Q: What does r2SCAN+rVV10 give for acetone adsorbed on bare NiAl(110) (coverage 1.08 × 10¹⁴ cm⁻², molecular state)?
A: The Q_Bader(adsorbate), net is -1.15 e and the work function change upon adsorption is -0.57 eV.